Relaxed structures from a DFT study of the step O-Ru(C5H5)* + H2O → O-Ru(OH)* + CpH (earlier: RuCp2 binds at O-H and loses Cp as CpH) on α-cristobalite SiO2(101) with 4.9 single silanols per nm²

They can include metastable forms, forms that only their symmetry keeps from distorting, and reference structures, such as a clean host or a free molecule. Many lattices were held, and may come from another functional. Learned potentials proposed many of the starting structures, and made any amorphous part.

A slab (16 H, 65 O, 1 Ru and 32 Si atoms, net moment 2 μB), relaxed in r2SCAN+rVV10 with the first 40 atoms held:
114
Lattice="12.8567 0 0 -2.0524 12.6918 0 0 0 20" pbc="T T F"
H 7.08 2.814 4.75
H 3.353 5.987 4.75
H -0.375 9.16 4.75
H 8.755 12.333 4.75
H 1.73 0.184 5.224
H 10.859 3.357 5.224
H 7.132 6.53 5.224
H 3.405 9.703 5.224
O 5.86 1.102 6.082
Si 6.589 2.542 6.105
O 2.133 4.275 6.082
Si 2.862 5.715 6.105
O 11.262 7.448 6.082
Si -0.866 8.888 6.105
O 7.535 10.621 6.082
Si 8.264 12.061 6.105
O 9.267 0.518 6.524
O 5.539 3.691 6.524
O 1.812 6.864 6.524
O 10.941 10.037 6.524
Si 2.254 0.295 6.593
O 0 2.816 6.648
Si 11.383 3.467 6.593
O 9.129 5.989 6.648
Si 7.656 6.64 6.593
O 5.402 9.162 6.648
Si 3.929 9.813 6.593
O 1.675 12.335 6.648
O 2.383 1.84 7.04
O 11.512 5.013 7.04
O 7.785 8.186 7.04
O 4.058 11.358 7.04
Si 5.232 0.017 7.095
Si 1.505 3.19 7.095
Si 10.634 6.363 7.095
Si 6.907 9.536 7.095
O 7.806 2.577 7.164
O 4.078 5.75 7.164
O 0.351 8.923 7.164
O 9.481 12.096 7.164
Si 9.111 1.723 7.594
O 10.409 2.683 7.611
Si 5.38 4.894 7.606
O 6.679 5.853 7.614
Si 1.642 8.063 7.583
O 2.953 9.01 7.625
Si 10.779 11.237 7.607
O -0.772 12.19 7.614
O 5.266 0.595 8.606
O 1.553 3.837 8.57
O 10.688 7.026 8.561
O 6.88 10.145 8.598
O 1.357 7.419 9.036
O 8.955 1.145 9.084
O 5.205 4.357 9.123
O 10.579 10.671 9.109
O 9.197 5.376 9.933
O 0.187 2.081 9.953
Si 0.907 3.528 10.01
Si 10.019 6.767 9.999
Si 4.651 0.368 10.085
O 5.48 8.553 10.149
Si 6.298 9.966 10.095
O 1.762 11.667 10.096
O 3.645 1.6 10.393
O -0.171 4.68 10.357
O 9.022 7.977 10.351
Si 1.908 7.537 10.535
O 5.328 11.184 10.498
Si 9.464 1.413 10.598
O 3.403 6.935 10.627
Si 11.091 10.837 10.64
Si 5.706 4.529 10.656
O 10.923 0.764 10.841
O -0.296 10.19 10.814
O 9.622 2.99 10.921
O 7.185 3.931 10.865
O 2.063 9.122 10.915
Si 12.473 1.093 11.114
O 2.072 3.584 11.132
Si 8.734 4.325 11.082
O 5.802 6.096 11.095
O 11.186 6.725 11.122
Si 4.872 7.405 11.093
O -1.625 12.391 11.057
O 5.792 0.387 11.224
O 7.502 9.947 11.164
Si 1.23 10.566 11.16
Si 3.396 2.737 11.518
Si -0.391 5.813 11.492
Si 8.799 9.064 11.536
O 8.382 0.743 11.557
O 4.666 3.738 11.604
O 0.922 6.772 11.552
O 10.074 10.055 11.617
Si 5.138 12.345 11.64
O 8.958 5.01 12.544
O -0.172 1.826 12.557
O 4.673 8.008 12.635
O 1.663 10.856 12.676
Ru 3.039 9.402 12.8
H 0.711 1.739 12.943
H 9.852 4.941 12.909
O -0.747 5.117 12.917
O 8.492 8.317 12.94
O 3.033 2.068 12.956
H 8.753 7.393 13.025
H -0.419 4.22 13.062
H 5.416 8.178 13.233
O 5.209 11.87 13.159
H 3.612 1.379 13.298
H 4.724 11.128 13.582
O 3.903 9.887 14.455
H 3.349 10.475 14.984

A slab (16 H, 65 O, 1 Ru and 32 Si atoms, net moment 2 μB), relaxed in rev-vdW-DF2 with the first 40 atoms held:
114
Lattice="12.8567 0 0 -2.0524 12.6918 0 0 0 20" pbc="T T F"
H 7.08 2.814 4.75
H 3.353 5.987 4.75
H -0.375 9.16 4.75
H 8.755 12.333 4.75
H 1.73 0.184 5.224
H 10.859 3.357 5.224
H 7.132 6.53 5.224
H 3.405 9.703 5.224
O 5.86 1.102 6.082
Si 6.589 2.542 6.105
O 2.133 4.275 6.082
Si 2.862 5.715 6.105
O 11.262 7.448 6.082
Si -0.866 8.888 6.105
O 7.535 10.621 6.082
Si 8.264 12.061 6.105
O 9.267 0.518 6.524
O 5.539 3.691 6.524
O 1.812 6.864 6.524
O 10.941 10.037 6.524
Si 2.254 0.295 6.593
O 0 2.816 6.648
Si 11.383 3.467 6.593
O 9.129 5.989 6.648
Si 7.656 6.64 6.593
O 5.402 9.162 6.648
Si 3.929 9.813 6.593
O 1.675 12.335 6.648
O 2.383 1.84 7.04
O 11.512 5.013 7.04
O 7.785 8.186 7.04
O 4.058 11.358 7.04
Si 5.232 0.017 7.095
Si 1.505 3.19 7.095
Si 10.634 6.363 7.095
Si 6.907 9.536 7.095
O 7.806 2.577 7.164
O 4.078 5.75 7.164
O 0.351 8.923 7.164
O 9.481 12.096 7.164
Si 9.113 1.719 7.615
O 10.419 2.684 7.643
Si 5.381 4.89 7.628
O 6.688 5.854 7.647
Si 1.643 8.058 7.606
Si 10.78 11.232 7.629
O -0.762 12.19 7.647
O 2.962 9.011 7.657
O 5.27 0.601 8.621
O 1.555 3.845 8.581
O 10.693 7.036 8.572
O 6.882 10.159 8.608
O 8.943 1.127 9.112
O 1.342 7.398 9.064
O 10.559 10.657 9.139
O 5.193 4.335 9.15
O 9.19 5.364 9.947
O 0.187 2.06 9.971
Si 0.892 3.528 10.025
Si 10.006 6.773 10.013
Si 4.639 0.372 10.106
Si 6.282 9.975 10.112
O 1.75 11.655 10.116
O 5.469 8.545 10.155
O 3.61 1.607 10.401
O -0.213 4.676 10.36
O 8.983 7.983 10.353
O 5.293 11.196 10.513
Si 9.471 1.396 10.634
Si 1.913 7.504 10.571
Si 5.714 4.508 10.691
O 3.413 6.877 10.65
Si 11.091 10.809 10.679
O -0.295 10.128 10.835
O 10.928 0.709 10.874
O 7.195 3.878 10.896
O 2.101 9.102 10.947
O 9.67 2.982 10.958
Si 8.747 4.309 11.118
O 5.844 6.086 11.131
Si 4.881 7.389 11.122
O -1.587 12.369 11.111
Si 12.483 1.072 11.155
O 2.052 3.612 11.17
O 11.169 6.752 11.16
O 7.481 9.973 11.207
Si 1.233 10.541 11.191
O 5.766 0.409 11.277
Si -0.417 5.802 11.524
O 8.375 0.753 11.613
Si 3.375 2.737 11.553
O 0.921 6.745 11.607
Si 8.77 9.053 11.573
O 4.665 3.73 11.663
O 10.068 10.035 11.678
Si 5.12 12.348 11.687
O -0.171 1.827 12.604
O 8.961 5.012 12.59
O 4.682 7.996 12.679
O 1.662 10.829 12.726
Ru 3.04 9.377 12.846
O -0.801 5.079 12.946
H 0.726 1.744 12.99
O 2.986 2.052 12.994
H 9.87 4.944 12.953
H 8.697 7.34 13.039
O 8.432 8.277 12.97
H -0.481 4.164 13.071
O 5.203 11.868 13.218
H 3.575 1.361 13.345
H 5.441 8.144 13.282
H 4.707 11.112 13.626
O 3.875 9.854 14.52
H 3.308 10.447 15.051

A slab (16 H, 65 O, 1 Ru and 32 Si atoms, net moment 2 μB), relaxed in PBEsol with the first 40 atoms held:
114
Lattice="12.8567 0 0 -2.0524 12.6918 0 0 0 20" pbc="T T F"
H 7.08 2.814 4.75
H 3.353 5.987 4.75
H -0.375 9.16 4.75
H 8.755 12.333 4.75
H 1.73 0.184 5.224
H 10.859 3.357 5.224
H 7.132 6.53 5.224
H 3.405 9.703 5.224
O 5.86 1.102 6.082
Si 6.589 2.542 6.105
O 2.133 4.275 6.082
Si 2.862 5.715 6.105
O 11.262 7.448 6.082
Si -0.866 8.888 6.105
O 7.535 10.621 6.082
Si 8.264 12.061 6.105
O 9.267 0.518 6.524
O 5.539 3.691 6.524
O 1.812 6.864 6.524
O 10.941 10.037 6.524
Si 2.254 0.295 6.593
O 0 2.816 6.648
Si 11.383 3.467 6.593
O 9.129 5.989 6.648
Si 7.656 6.64 6.593
O 5.402 9.162 6.648
Si 3.929 9.813 6.593
O 1.675 12.335 6.648
O 2.383 1.84 7.04
O 11.512 5.013 7.04
O 7.785 8.186 7.04
O 4.058 11.358 7.04
Si 5.232 0.017 7.095
Si 1.505 3.19 7.095
Si 10.634 6.363 7.095
Si 6.907 9.536 7.095
O 7.806 2.577 7.164
O 4.078 5.75 7.164
O 0.351 8.923 7.164
O 9.481 12.096 7.164
Si 9.115 1.722 7.611
O 10.417 2.685 7.631
Si 5.382 4.893 7.624
O 6.687 5.854 7.634
Si 1.643 8.06 7.6
O 2.959 9.01 7.645
Si 10.782 11.236 7.624
O -0.763 12.19 7.634
O 5.256 0.582 8.624
O 1.559 3.843 8.575
O 10.698 7.027 8.569
O 6.88 10.128 8.618
O 8.963 1.158 9.117
O 1.338 7.421 9.064
O 10.574 10.69 9.142
O 5.212 4.366 9.157
O 9.156 5.39 9.938
O 0.182 2.07 9.961
Si 0.893 3.531 10.014
Si 10.001 6.777 10.004
Si 4.641 0.368 10.116
Si 6.281 9.965 10.121
O 1.732 11.67 10.148
O 5.42 8.569 10.176
O -0.207 4.681 10.337
O 9.008 8.007 10.328
O 3.632 1.614 10.415
O 5.334 11.218 10.503
Si 9.453 1.443 10.646
Si 1.877 7.521 10.581
Si 5.692 4.553 10.707
O 3.372 6.899 10.671
Si 11.066 10.851 10.691
O 10.913 0.79 10.929
O -0.323 10.184 10.885
O 9.622 3.026 10.975
O 7.172 3.953 10.963
O 2.048 9.115 10.966
Si 8.728 4.366 11.138
O 11.158 6.737 11.149
Si 4.829 7.423 11.145
O -1.633 12.405 11.136
Si 12.474 1.123 11.172
O 2.052 3.618 11.15
O 5.79 6.124 11.156
O 7.463 9.921 11.228
Si 1.211 10.564 11.222
O 5.774 0.395 11.272
Si 3.371 2.752 11.545
Si -0.432 5.789 11.507
O 8.359 0.782 11.61
O 0.887 6.749 11.604
Si 8.783 9.041 11.57
O 4.645 3.755 11.66
O 10.037 10.072 11.67
Si 5.133 12.35 11.682
O -0.131 1.908 12.595
O 9.004 5.092 12.585
O 4.623 8.018 12.699
Ru 3.034 9.405 12.812
O 1.66 10.833 12.754
H 0.794 1.861 12.926
H 9.937 5.023 12.896
O 12.026 5.037 12.906
O 2.95 2.088 12.985
H -0.542 4.103 12.984
H 8.72 7.273 12.954
O 8.525 8.233 12.957
O 5.219 11.864 13.205
H 3.518 1.384 13.345
H 5.363 8.174 13.323
H 4.718 11.098 13.609
O 3.899 9.897 14.453
H 3.332 10.492 14.982
